## TiIrGe (P-6m2, hexagonal)
LDA+SOC results
remark: doubtful: it includes the strain energy of another functional's geometry
energy difference ΔE with respect to the Pnma phase: -3.88 meV/atom

## Ni4Cu3 (I4/mmm, tetragonal)
MACE-MPA-0 (machine-learned potential) results
Hill shear modulus: 71.13 GPa
E_Hill: 186.7 GPa
elastic stiffness constant C11: 293.9 GPa
elastic stiffness constant C12: 60.41 GPa
elastic stiffness constant C13: 136.4 GPa
elastic stiffness constant C33: 240.1 GPa

## Ta3Co3Al2 (R32, rhombohedral)
PBEsol results
DOS within ~0.2 eV of EF: 0.744 states/eV per atom

## Cd2Zn4STe2Se3 (Cm, monoclinic)
HSE06 results
theoretical Eg^dir: 1.802 eV

## C26H18N4Ni (Cmc2_1, orthorhombic), under an applied pressure of 3 GPa
rVV10 results
remark: doubtful
electron effective mass m*: 2.15 m_0

## Lu3SbO3 (C2/m, monoclinic)
PBEsol results
formation energy per atom: -2.84 eV atom⁻¹

## Ti2AlSi2 (Immm, orthorhombic)
r²SCAN+SOC results
theoretical band gap: 0.00 eV

## Cd3N2 (P-3m1, trigonal)
HSE06 results
DOS within ~0.2 eV of EF: 0.062 states/eV per atom